Computed values

RPBE ΔSCF on r²SCAN+rVV10 geometries run on bare RuAl(110) surface, surface Ru atom (bonded to 6 Al and 4 Ru, and to Zn of the adsorbate; 0.1 Å above the adsorbate-free surface's top heavy atom; one of 2 alike) beside intact adsorbed ZnMe2, adsorbate coverage of 1.00 per nm² (remark: its lab check passed, but had no case like this; at best metastable, as a reacted form is lower) finished: core-level Ru 3d5/2 binding-energy shift (relative to the substrate's own line) = 0.11 eV